Simulation summary

non-crystalline In–Ga–Zn oxide with [In]:[Ga]:[Zn] = 3:2:1, O atom (bonded to 3 In and 1 Zn; 2.55 Å from the defect) at an O vacancy holding two H (charge 0; as two H on metals; the missing O was bonded to 2 In and 1 Ga; nearest metals Ga at 2.0 Å, In at 2.0 Å, In at 2.2 Å, Ga at 3.2 Å and Ga at 3.4 Å) by DFT (r2SCAN) (remark: not checked against measurements; a learned potential made the glass; with the core hole its sign may differ) -> O 1s BE shift (initial state only) vs. mean O BE of the defect-free film -0.26 eV, initial-state chemical shift of the O 1s XPS binding energy from the same atom's defect-free value 0.00 eV
amorphous In-Zn oxide (In:Zn = 1:1), O atom (bonded to 4 In; 3.91 Å from the defect) at an O vacancy (charge +2; the missing O was bonded to 2 In and 2 Zn; nearest metals In at 2.1 Å, In at 2.2 Å, Zn at 2.4 Å, Zn at 2.7 Å and Zn at 3.3 Å) by DFT (r2SCAN) (remark: not checked against measurements; a learned potential made the glass; without the cell's charged background, about 0.2 eV higher per unit of positive charge; with the core hole its sign may differ) -> O 1s BE shift (initial state only) vs. mean O BE of the defect-free film -0.04 eV, initial-state chemical shift of the O 1s XPS binding energy from the same atom's defect-free value 0.14 eV
non-crystalline In–Ga–Zn oxide with [In]:[Ga]:[Zn] = 4:1:1, O atom (bonded to 2 In, 1 Ga and 1 Zn; 2.55 Å from the defect) at an O vacancy holding one H (charge -1; as H on metal; the missing O was bonded to 1 In and 2 Ga; nearest metals Ga at 1.6 Å, In at 1.7 Å, Ga at 2.1 Å, In at 3.5 Å and In at 3.6 Å) by DFT (r2SCAN) (remark: not checked against measurements; a learned potential made the glass; it may ionize in a larger cell; metals trap two of the electrons, and in HSE06 such forms are almost never as stable as charge +1; without the cell's charged background, about 0.2 eV higher per unit of positive charge; with the core hole its sign may differ) -> O 1s BE shift (initial state only) vs. mean O BE of the defect-free film 0.29 eV, initial-state chemical shift of the O 1s XPS binding energy from the same atom's defect-free value -0.10 eV
non-crystalline In–Ga–Zn oxide with [In]:[Ga]:[Zn] = 5:1:3, O atom (bonded to 2 In and 1 Ga; 3.23 Å from the defect) at an O vacancy (charge +2; the missing O was bonded to 2 In and 2 Zn; nearest metals Zn at 1.8 Å, Zn at 2.0 Å, In at 2.4 Å, In at 2.4 Å and Ga at 3.1 Å) by DFT (r2SCAN) (remark: not checked against measurements; a learned potential made the glass; includes a lasting rearrangement of the glass; without the cell's charged background, about 0.2 eV higher per unit of positive charge; with the core hole its sign may differ) -> O 1s BE shift (initial state only) vs. mean O BE of the defect-free film -0.22 eV, initial-state chemical shift of the O 1s XPS binding energy from the same atom's defect-free value -0.37 eV
amorphous Ga-Zn oxide (Ga:Zn = 5:1), O atom (bonded to 3 Ga; 3.12 Å from the defect) at an O vacancy (charge 0; the missing O was bonded to 3 Ga and 1 Zn; nearest metals Ga at 1.4 Å, Ga at 1.8 Å, Zn at 2.6 Å, Ga at 2.8 Å and Ga at 3.5 Å) by DFT (r2SCAN) (remark: not checked against measurements; a learned potential made the glass; includes a lasting rearrangement of the glass; with the core hole its sign may differ) -> O 1s BE shift (initial state only) vs. mean O BE of the defect-free film -0.69 eV, initial-state chemical shift of the O 1s XPS binding energy from the same atom's defect-free value -0.35 eV
amorphous In-Ga-O with In:Ga = 1:1, O atom (bonded to 2 In and 2 Ga; 3.83 Å from the defect) at an O vacancy (charge 0; the missing O was bonded to 2 In and 2 Ga; nearest metals In at 2.0 Å, Ga at 2.0 Å, Ga at 2.4 Å, In at 2.9 Å and In at 3.4 Å) by DFT (r2SCAN) (remark: not checked against measurements; a learned potential made the glass; with the core hole its sign may differ) -> O 1s BE shift (initial state only) vs. mean O BE of the defect-free film 0.51 eV, initial-state chemical shift of the O 1s XPS binding energy from the same atom's defect-free value 0.06 eV
amorphous In-Ga-Zn oxide (In:Ga:Zn = 1:3:6), O atom (bonded to 2 Ga and 1 Zn; 3.06 Å from the defect) at interstitial H (charge -1; as H on metal; nearest metals Zn at 1.7 Å, Zn at 1.9 Å, Zn at 2.0 Å, Zn at 3.1 Å and Zn at 3.4 Å) by DFT (r2SCAN) (remark: not checked against measurements; a learned potential made the glass; usually not the lowest form at this charge; includes a lasting rearrangement of the glass; without the cell's charged background, about 0.2 eV higher per unit of positive charge; with the core hole its sign may differ) -> O 1s BE shift (initial state only) vs. mean O BE of the defect-free film -0.10 eV, initial-state chemical shift of the O 1s XPS binding energy from the same atom's defect-free value -0.09 eV
amorphous In-Zn-O with In:Zn = 1:2, O atom (bonded to 4 In; 2.62 Å from the defect) at an O vacancy (charge +2; the missing O was bonded to 2 In and 2 Zn; nearest metals In at 2.4 Å, In at 2.4 Å, Zn at 2.5 Å, Zn at 2.5 Å and Zn at 2.8 Å) by DFT (r2SCAN) (remark: not checked against measurements; a learned potential made the glass; includes a lasting rearrangement of the glass; without the cell's charged background, about 0.2 eV higher per unit of positive charge; with the core hole its sign may differ) -> O 1s BE shift (initial state only) vs. mean O BE of the defect-free film 0.42 eV, initial-state chemical shift of the O 1s XPS binding energy from the same atom's defect-free value 0.35 eV
non-crystalline In–Ga–Zn oxide with [In]:[Ga]:[Zn] = 3:1:2, O atom (bonded to 4 In; 2.79 Å from the defect) at an O vacancy holding two H (charge 0; as two H on metals; the missing O was bonded to 4 In; nearest metals In at 2.1 Å, In at 2.2 Å, In at 2.5 Å, In at 2.5 Å and Ga at 3.6 Å) by DFT (r2SCAN) (remark: not checked against measurements; a learned potential made the glass; with the core hole its sign may differ) -> O 1s BE shift (initial state only) vs. mean O BE of the defect-free film 0.22 eV, initial-state chemical shift of the O 1s XPS binding energy from the same atom's defect-free value 0.39 eV
non-crystalline In–Ga–Zn oxide with [In]:[Ga]:[Zn] = 1:3:2, O atom (bonded to 2 Ga and 1 Zn; 2.81 Å from the defect) at interstitial H (charge +1; as a hydroxyl; nearest metals Zn at 2.4 Å, In at 2.5 Å, Zn at 2.6 Å, Ga at 2.8 Å and Zn at 3.5 Å) by DFT (r2SCAN) (remark: not checked against measurements; a learned potential made the glass; without the cell's charged background, about 0.2 eV higher per unit of positive charge; with the core hole its sign may differ) -> O 1s BE shift (initial state only) vs. mean O BE of the defect-free film 0.10 eV, initial-state chemical shift of the O 1s XPS binding energy from the same atom's defect-free value 0.12 eV
amorphous In-Zn-O with In:Zn = 2:1, O atom (bonded to 3 In and 1 Zn; 2.73 Å from the defect) at an O vacancy holding one H (charge -1; as H on metal; the missing O was bonded to 3 In; nearest metals In at 1.9 Å, In at 2.0 Å, In at 2.7 Å, Zn at 3.0 Å and Zn at 3.1 Å) by DFT (r2SCAN) (remark: not checked against measurements; a learned potential made the glass; it may ionize in a larger cell; metals trap two of the electrons, and in HSE06 such forms are almost never as stable as charge +1; without the cell's charged background, about 0.2 eV higher per unit of positive charge; with the core hole its sign may differ) -> O 1s BE shift (initial state only) vs. mean O BE of the defect-free film -0.23 eV, initial-state chemical shift of the O 1s XPS binding energy from the same atom's defect-free value 0.05 eV
amorphous In-Ga oxide (In:Ga = 2:1), O atom (neighbours Ga at 1.81 Å (which has 4 O), Ga at 1.91 Å (5 O), In at 2.18 Å (7 O); 3.74 Å from the defect) at an O vacancy holding one H (charge -1; as H on metal; the missing O was bonded to 1 In and 2 Ga; nearest metals In at 1.7 Å, Ga at 1.9 Å, Ga at 2.4 Å, In at 3.2 Å and Ga at 3.4 Å) by DFT (r2SCAN) (remark: not checked against measurements; a learned potential made the glass; it may ionize in a larger cell; metals trap two of the electrons, and in HSE06 such forms are almost never as stable as charge +1; without the cell's charged background, about 0.2 eV higher per unit of positive charge; with the core hole its sign may differ) -> O 1s BE shift (initial state only) vs. mean O BE of the defect-free film -0.14 eV, initial-state chemical shift of the O 1s XPS binding energy from the same atom's defect-free value -0.40 eV